First-principles data

Compound	Symmetry	System	Theory	Remark	Result
α-cristobalite SiO2(101) with 2.4 OSiMe3 and 2.4 OH per nm²	-	C atom (in C2HF3O2; bonded to 3 F and C) of reacted CF3COOH (turned into C3H4F3O2 (with CH3 from the slab, on Si)), coverage 0.61 per nm²	r²SCAN+rVV10	one of several forms of this termination; other products may be lower	shortest C–F bond length 1.34 Å; maximum C–F bond length 1.35 Å; carbon–carbon bond length 1.55 Å; z coordinate relative to the highest non-hydrogen atom of the slab without adsorbate 0.1 Å
one Na atom on free-standing monolayer 1T-PtS2 with one S vacancy in the upper face	-	-	r²SCAN+rVV10	this method missed its lab check	binding energy at the most stable site, relative to the free atom (positive = bound) 2.67 eV; saddle-point energy for permeation relative to the free atom 0.72 eV; E_f at the lowest-energy site (μ_Na = bulk Na) -1.54 eV; energy relative to bulk Na at the transition state for passing through 1.85 eV; energy of the most strongly bound site measured from the adatom state on the pristine sheet -0.77 eV; ΔETS for passing through the sheet (ref. adatom on pristine sheet) 2.63 eV
the aqueous conversion of [Co(C2H6O2)(H2O)4]²⁺ (octahedral, quartet, ligand bound by 2 alcohol OH, protonated at coordinated alcohol O ×2) to [Co(C2H6O2)(H2O)5]²⁺ (octahedral, quartet, ligand bound by 1 alcohol OH, protonated at alcohol O and coordinated alcohol O)	-	balanced by liquid water; ligand, in any protonation state: ethylene glycol	ωB97M-V/SMD//B3LYP-D4 with no outer waters	not checked against measurements	standard Gibbs energy change at 25 °C 8.1 kJ mol⁻¹
ligand substitution [Cd(H2O)7]²⁺ + C2H3N3 ⇄ [Cd(C2H3N3)(H2O)5]²⁺ + 2 H2O in aqueous medium	-	ligand, in any protonation state: 1,2,4-triazole	ωB97M-V/SMD//B3LYP-D4 with 12 explicit outer waters	this method missed its lab check; the method's mean absolute error on like measurements is 1.8 log units	log K for binding at 25 °C 3.5; standard Gibbs free energy change for the reaction at 25 °C -20.1 kJ mol⁻¹
non-crystalline InGaZnO4	-	O atom (bonded to 2 In and 1 Ga; 3.86 Å from the defect) at interstitial H (charge +1; as a hydroxyl; nearest metals In at 2.6 Å, In at 2.7 Å, Ga at 3.0 Å, Ga at 3.0 Å and Zn at 3.4 Å)	HSE06 on r²SCAN geometries	such values missed their lab check; a learned potential made the glass	oxygen-17 quadrupolar coupling C_Q 5.68 MHz
monoclinic YAl3N4	Cm	fluorine interstitial, alloy with ordered site occupancies	HSE06	-	nearest-neighbour F–Al distance, charge state -1 1.96 Å
P substituting for Cu at the metastable form of the Σ5 (310)[001] symmetric tilt grain boundary in θ-CuAl2	-	one solute atom per 0.91 nm²	r2SCAN	not checked against measurements	Rice-Wang change in work of separation per solute atom, solute left in its as-cleaved position (negative if embrittling) -0.39 eV; areal change in separation energy caused by the solute, with no solute rearrangement to other sites on the fracture surface -0.07 J m⁻²; solute segregation energy to the free surface of CuAl2, substitutional bulk reference, no migration to another surface site after cleavage (negative favours segregation) -1.27 eV
zinc-blende SiGe	F-43m	zinc substitutional on silicon, atomically ordered alloy, global-minimum geometry for each charge state q	r2SCAN	not checked against measurements	transition level ε(-/2-) measured from the VBM 0.26 eV; pressure coefficient of the energy separation from the VBM up to the (-1/-2) level 1 meV/GPa; shift per unit pressure of the (-1/-2) trap depth measured from the conduction band edge, EC − ET -19 meV/GPa